formula; symmetry; theory; remark; result
Cd4Te3Se; Amm2; BEEF-vdW; -; formation enthalpy -0.4 eV per atom
Ni3 Ti1 Zn2; P4/mmm; PBEsol+SOC; -; DOS within ~0.2 eV of EF 0.683 states/eV per atom
Rh2CuSn; I4/mmm; PBEsol; -; "DOS within ~0.4 eV of EF 0.488 states/eV per atom; Γ-point frequency of the computational cell's topmost phonon branch 233.1 1/cm"
Ba1 Br6 La1 Na1; P3; r²SCAN; without LO-TO splitting; top zone-centre optical mode 143 1/cm